## KCuHgC3N3 (C2/m)
the learned potential PET-MAD, at its own relaxed structure and not DFT's results
volume V after geometry optimisation with a machine-learned force field: 20.11 Å³/atom
formation energy from a machine learning potential at its own optimized geometries: 0.104 eV per atom
ΔE_MLIP vs. competing phases (all phases MLIP-relaxed): 274 meV per atom